Computed values

crystal; symmetry; system; method; remark; result
low-density amorphous InGaZnO4 (5.24 g/cm³); -; "O atom (bonded to 1 In, 1 Ga and 1 Zn; 2.84 Å from the defect) at interstitial H (charge -1; as a hydroxyl; nearest metals Zn at 2.5 Å, In at 2.5 Å, In at 2.6 Å, Zn at 2.6 Å and In at 3.6 Å)"; DFT-r2SCAN; "not checked against measurements; a learned potential made the glass; metals trap two of the electrons, and in HSE06 such forms are almost never as stable as charge +1; includes a lasting rearrangement of the glass; without the cell's charged background, about 0.2 eV higher per unit of positive charge; with the core hole its sign may differ"; "initial-state O 1s core-level shift (CLS) from the mean O binding energy in the defect-free film -0.20 eV; ΔE_B(O 1s, initial state) with respect to the same site in the defect-free cell 0.16 eV"
single Cs adatom on a free-standing pristine 1H-MoTe2 monolayer; -; -; rev-vdW-DF2 on r2SCAN+rVV10 geometries; not checked against measurements; "activation energy for penetration of the sheet from the site where it lands 7.16 eV; through-sheet diffusion barrier from the deepest site 7.19 eV"
the gas-phase silylation IrCl3 + SiH4 → Ir(SiH3)Cl2 + HCl; -; -; CCSD(T)//ωB97X-D3(BJ); "not checked against measurements; a large T1 diagnostic; strong spin-orbit coupling is left out"; molar reaction enthalpy Δ_rH at T = 298 K -88.9 kJ/mol
Mo(110) surface with a 1/2 ML (2×1) oxygen overlayer in threefold sites; -; Cl atom (bonded to Al) of intact adsorbed AlCl3, adsorption density 0.89 nm⁻²; r2SCAN ΔSCF on r2SCAN+rVV10 geometries; "not checked against measurements; at best metastable, as a reacted form is lower"; "ΔE_B(Cl 2p3/2) relative to Al-bonded Cl in AlCl3 gas with the surface's pre-adsorption work function added -1.89 eV; initial-state term of ΔE_B(Cl 2p3/2) relative to Cl attached to Al in AlCl3 gas, after adding the work function Φ of the adsorbate-free surface -0.39 eV; Cl 2p3/2 core-level shift minus its initial-state part, both relative to Cl bonded to Al in gas-phase AlCl3 and with the adsorbate-free surface work function added -1.50 eV"
bare Ru(0001); -; "bis(ethylcyclopentadienyl)ruthenium adsorbed on a full inhibitor layer of acetic acid (bound by AcOH → C2H3O2* + ½ H2; 7.6 per nm²), less one molecule per cell,, 1.57 nm² cell"; transition-state theory on r2SCAN+rVV10; "not checked against measurements; with estimated vibrations"; log10 of the first-order rate constant for molecular desorption in s⁻¹ at 150 °C 11.8
β-Si3N4; P63/m; Mg on Si's site next to a vacancy of N, charge +1, Cs symmetry, local vibrational mode: the 2nd highest of 2, mostly of atoms other than the defect's Mg; RPBE at r2SCAN's lattice; may lie within the host's longitudinal optical band; harmonic wavenumber 1175 cm-1
Co; P63/mmc; isolated 0.64 nm thick (10-10) slab, slab of 6 atomic layers cleaved to leave Co 0.71 Å above the underlying plane on each face; RPBE on rescaled PBEsol geometries; this method missed its lab check on elements' work functions; work function 4.51 eV
polar orthorhombic (Pca21) HfO2 with Gd on 3.12% of the cation sites and Nb on 3.12% of the cation sites; -; stress-free, one quasi-random Hf30GdNbO64 cell, uniform polarization reversal with oxygen crossing the cation planes, through Pbcm; HSE06 on r2SCAN+rVV10 geometries; not checked against measurements; ferroelectric switching barrier 190.9 meV per formula unit
surface reaction N2(ads) → 2 N(ads) on Si-terminated WSi2(112) (tetragonal phase); -; -; optB88-vdW//rev-vdW-DF2; not checked against measurements; Δ_rE for separately adsorbed species -1.85 eV
gaseous Ta(OH)2; -; name: dihydroxotantalum; B2GP-PLYP-D3(BJ)//ωB97X-D3(BJ); "a ground state's spin is unsure; spin-contaminated"; change in electronic energy from doublet to quartet 0.10 eV
TiF4(ads) → TiF3(ads) + F(ads) on Al-terminated Al3Ti(110); -; -; harmonic transition-state theory on rev-vdW-DF2; this method missed its lab check on barriers; "log₁₀ of the forward rate constant k_f (s⁻¹) at 200 °C 2.7; log₁₀ of the forward rate constant k_f (s⁻¹) at 300 °C 4.6; log₁₀ of the forward rate constant k_f (s⁻¹) at 400 °C 5.9; log10 k_b (s⁻¹ per site, unit coverages) at 300 °C 11.3; common logarithm of the reaction probability per molecule striking the surface from the gas at 300 °C 0.0"
the aqueous reaction Si(OH)3(CH3) + NH2OH → CH4 + Si(OH)3(ONH2); -; undissociated molecules at 1 mol/L in pure water, no explicit solvent; PBE0-D3(BJ)/SMD//B3LYP-D4; checked against only a few measurements; ΔG at 25 °C -78.1 kJ/mol
TiN; Fm-3m; free-standing 1.2 nm thick (110) film, 8 atomic layers; RPBE on rescaled r2SCAN geometries; this method missed its lab check on elements' work functions; work function 2.98 eV
an adlayer of CH on Si-terminated hexagonal MoSi2(10-11); -; 1.07 nm² cell; r2SCAN+rVV10//rev-vdW-DF2; "not checked against measurements; at best metastable in rev-vdW-DF2; lies above a mixture of thinner and denser layers in rev-vdW-DF2"; average formation energy per adsorbate with respect to CH4 and H2 gases, 11.2 adsorbates/nm² 1.49 eV
a free-standing (110) film of 10 cation layers cut from zinc blende (F-43m) AlN; -; indexed on a 4.4 × 4.4 × 4.4 Å cell, 2×2 cell, with 5 H2O taken up on each face per 54 Å² cell; r2SCAN+rVV10; not checked against measurements; "effective coordination number (ECN) in cation layer 1 from the surface, top and bottom averaged 4.1; effective coordination number (ECN) in cation layer 2 from the surface, top and bottom averaged 4.0; effective coordination number (ECN) in cation layer 3 from the surface, top and bottom averaged 4.0; effective coordination number (ECN) in cation layer 4 from the surface, top and bottom averaged 4.0; effective coordination number (ECN) in cation layer 5 from the surface, top and bottom averaged 4.0"
aqueous-phase hydrolysis of the Si-O linkage by water in the SiF3-OSiF3 cluster representing SiO2; -; 3 additional explicit water molecules, pure water, associative mechanism; r2SCAN-D4/SMD//B3LYP-D4; this method missed its lab check; "Gibbs free energy of the reactant complex relative to the separated reactants at 25 °C 12.7 kJ/mol; first transition-state free energy referenced to the reactants at infinite separation (silicon–oxygen bond formation, 25 °C) 16.2 kJ/mol; ΔG for forming the first intermediate, an adduct, from the separate reactants at 25 °C -14.6 kJ/mol; Gibbs free energy of the second intermediate (adduct) relative to the separated reactants at 25 °C -15.7 kJ/mol; free energy of the third transition state (Si-O bond breaking with hydrogen transfer) with respect to the isolated reactants at 25 °C 5.8 kJ/mol; Gibbs free energy of the product complex relative to the separated reactants at 25 °C -9.5 kJ/mol"
Mo(CO) adsorbed on the Si-terminated Mo3Si(110) surface; -; -; rev-vdW-DF2; -; "net adsorbate charge (Bader partitioning of the electron density) 0.12 e; adsorption-induced work function change at a coverage of one adsorbate per 1.35 nm² 0.22 eV; top harmonic vibrational frequency of the adsorbed species 1933 cm-1"
the gas-phase ion-pair formation e⁻ + GeCl3(OAc) → GeCl2(OAc)⁺ + Cl⁻ + e⁻; -; -; B2GP-PLYP-D3(BJ)//ωB97X-D3(BJ); not checked against measurements; 0 K thermochemical limit for the reaction 7.42 eV
InMe3 adsorbed on bare θ-TaN(0001), ending in Ta; -; coverage 1.12 per nm², reacted: split into InCH3 (on Ta), CH2 (on Ta), H (on Ta) and CH3 (on Ta), 2 In-C and 1 C-H bonds opened; vdW-DF2; "the same calculation in r2SCAN+rVV10 missed its lab check; the surface is metastable, as it has a lower form; other products may be lower"; adsorption energy with surface reaction, referenced to the gas-phase molecule (exothermic negative) -5.34 eV
bare Cu(111); -; "(cyclopentadienyl)tris(dimethylamido)hafnium adsorbed on a full inhibitor layer of diethyl sulfide (bound by Et2S → C4H9S* + ½ H2; 2.7 per nm²), 1.48 nm² cell"; rev-vdW-DF2//r2SCAN+rVV10; not checked against measurements; E_ads of the molecule (negative = bound) -0.65 eV
phosphosilicate glass (PSG) with P:Si = 1:8 (Si32P4O74 model); -; reaction Si-O + H2 → Si-H + H-O of one molecule with one Si-O bond, averaged over 3 representative bonds; rev-vdW-DF2 on r2SCAN+rVV10 geometries; "the same calculation in r2SCAN+rVV10 missed its lab check on reaction energies; the glass is a bond-switching model"; energy of reaction from the separated gas molecule and glass, negative when energetically favored 1.21 eV
4H-SiC; P63mc; interstitial C, 4H polytype, charge +2, Cs symmetry, local vibrational mode: the highest of 2, mainly a stretch of C-C; PBEsol at r2SCAN's lattice; -; harmonic wavenumber 1701 cm-1
metal-ferroelectric-metal stack of (001)-oriented P4mm BaTiO3 and Pt(001) electrodes at zero bias; -; 17 cation planes thick, ending in BaO, fcc Pt strained to fit the film, abrupt single-domain model; TASK on r2SCAN+rVV10 geometries; not checked against measurements; electric field across the film thickness (negative when opposing the polarisation) 1.6 MV/cm
gas-phase silylation reaction InCl3 + SiH2Cl2 → In(SiHCl2)Cl2 + HCl; -; -; ωB97X-D3(BJ); -; "interatomic distance R(In-Si) of the newly created bond in the first product 2.52 angstrom; MBO(In–Si) for the new bond in the first product 0.88; Hirshfeld charge q(In) in the first product 0.51 e; newly formed H–Cl bond distance in product 2 1.28 angstrom; Mayer bond index for the H-Cl bond formed in the second product 0.99"
NiAl; Pm-3m; C atoms dispersed at random in the lattice interstices, 6.1 for every 100 lattice sites, starting position chosen with an ML potential; DFT-PBEsol; "the interstitials may not be on their most stable site; many interstitials left their starting site"; "typical spacing from one carbon atom to the closest other carbon atom 3.41 angstrom; typical shortest C–Al distance for each C atom 2.03 angstrom; typical shortest C–Ni distance for each C atom 1.83 angstrom; typical spacing from one aluminum atom to the closest other aluminum atom 2.80 angstrom; typical shortest Al–Ni distance for each Al atom 2.42 angstrom; typical spacing from one nickel atom to the closest other nickel atom 2.74 angstrom"
SiH3N(CH3)2 adsorbed on Si-terminated CoSi2(111) precovered with 3.6 N(CH3)2 per nm²; -; 1.12 nm² cell; rev-vdW-DF2; "this method missed its lab check on clean surfaces; it binds differently on the clean surface"; E_ads − E_ads(clean surface), positive if weaker 0.56 eV
α-cristobalite SiO2(101) with 4.9 single silanols per nm²; -; "reaction O-Mo(NtBu)2(NMe2)* + H2O + H2O → O-Mo(NtBu)2(OH)* + HNMe2 + H2O (co-reactant's ligand exchange; following O-H* + Mo(NtBu)2(NMe2)2 → O-Mo(NtBu)2(NMe2)* + HNMe2; the grafted Mo is bonded to one O of the surface), 1.63 nm² cell"; r2SCAN+rVV10; -; d_Mo-O (new bond, final state) 1.91 angstrom
HfO2 in the polar orthorhombic Pca2_1 structure doped with Sn at 3.12% of cation sites and containing uncompensated O vacancies at 1.56% of O sites; -; zero pressure, one Hf31SnO63 SQS; DFT-r2SCAN; not checked against measurements; "bulk modulus (Voigt–Reuss–Hill average) 207 GPa; Hill shear modulus, G_H 111 GPa"
α-Al2O3; R-3c; Zn on Al's site next to interstitial H, charge 0, C1 symmetry, local vibrational mode: the 2nd highest of 3, a bend or wag of H across its bond to O; HSE06 at r2SCAN's lattice; -; harmonic wavenumber 1309 cm-1
gaseous B(NMe3); -; name: (trimethylamine)boron; binary-encounter-Bethe (BEB) theory on Hartree-Fock orbitals with an ωB97M-V threshold; not checked against measurements; "electron-impact total ionization cross section (TICS) at 50 eV 12.9 Å²; electron-impact total ionization cross section (TICS) at 70 eV 13.4 Å²; electron-impact total ionization cross section (TICS) at 100 eV 12.8 Å²; electron-impact total ionization cross section (TICS) at 200 eV 9.94 Å²; electron-impact total ionization cross section (TICS) at 500 eV 5.75 Å²; electron-impact total ionization cross section (TICS) at 1000 eV 3.47 Å²"
MnP-type NiSi(010)–C–MnP-type NiSi(010) junction with 3.5 C atoms per nm²; -; bottom-up layer sequence, 0° between close-packed rows; DFT-r2SCAN; an idealized interface; "average Bader charge per C atom in the interlayer -1.68 e; closest C-Si approach 1.89 angstrom; closest C-Ni approach 2.11 angstrom"
the aqueous equilibrium [TiO(C2O4)(OH)2]²⁻ + C2H2O4 ⇌ [Ti(C2O4)2(OH)2]²⁻ + H2O; -; ligand, in any protonation state: oxalate; ωB97M-V/SMD//B3LYP-D4 with 12 explicit outer waters plus a DLPNO-CCSD(T) correction found without them; not checked against measurements, and ωB97M-V/SMD's mean absolute error on binding constants is 1.8 log units; log10(K_eq) at T = 25 °C 10.2